Computed values

SOGGA11 gives Pb4ZnS5 (R-3m) (remark: doubtful: it includes the strain energy of another functional's geometry) an E_f of -0.42 eV atom⁻¹.
SCAN+rVV10 gives Fe2ZnGa (No. 139) (remark: doubtful: it includes the strain energy of another functional's geometry) an E_f of -0.11 eV atom⁻¹.
HSE06 gives CuAlSSe (No. 1) (P1 order with 58% unlike pairs) an E_f of -0.89 eV atom⁻¹.
LDA predicts that Ti3Ru5 (No. 123) (remark: doubtful: it includes the strain energy of another functional's geometry) has an E_f of -0.36 eV atom⁻¹.